Sm4Fe3GeO12 in P-1, #2, transition: Curie / r2SCAN+U linear response, Monte Carlo / Curie point from linear-response theory: 341 K
Mn3Fe3Si2P in P-62m, #189, transition: Curie / PBE linear response, Monte Carlo / Curie point from linear-response theory: 1011 K
Fe4NiP in P3m1, #156, transition: Curie / r2SCAN linear response, Monte Carlo / Curie point from linear-response theory: 1244 K
CsCoFeO4 in I-4, #82, transition: Curie / r2SCAN linear response, Monte Carlo / Curie point from linear-response theory: 1578 K
Ba2ReTcO6 in Fm-3m, #225, transition: Curie / r2SCAN linear response, Monte Carlo / Curie point from linear-response theory: 1021 K
Fe7Ge in Im-3m, #229, transition: Curie / PBE linear response, Monte Carlo / Curie point from linear-response theory: 959 K
Sr2CrRuO6 in P63mc, #186, transition: Curie / r2SCAN linear response, Monte Carlo / Curie point from linear-response theory: 674 K
Ca2CoFeO6 in P21/c, #14, transition: Curie / PBE+U linear response, Monte Carlo / Curie point from linear-response theory: 278 K